Q: What does r2SCAN+rVV10 give for the band of the symmetric C-H stretch of CH3 bonded to C (the lower in wavenumber of 2 such; one mode per cell) at the reacting site before the step (O)2Hf(NEtMe)2* + H2O → (O)2Hf(NEtMe)(OH)* + HNEtMe (earlier: Hf(NEtMe)4 binds at O-H and loses NEtMe as HNEtMe, then the grafted group loses NEtMe as HNEtMe to another O-H) on amorphous SiO₂ surface carrying 4.1 × 10¹⁴ OH/cm² (1.5 nm² supercell) (remark: not checked against measurements; one small patch, and a learned potential made the glass)?
A: The IR band intensity per simulation cell (electric field along the surface normal) is 11 km/mol.